First-principles data

Crystal; Symmetry; System; Theory; Remark; Result
Sr₂Au₄Ge₃Sb; C222; substitutional La impurity at the Sr site (La(Sr)), 1/6 substitution; r2SCAN+SOC; doubtful: it includes the strain energy of another functional's geometry; substitution energy E_sub -0.59 eV
Ca4PdAu2Ag; R-3m; (11-20) surface, 7.6 Å film; DFT (r2SCAN); -; work function 2.91 eV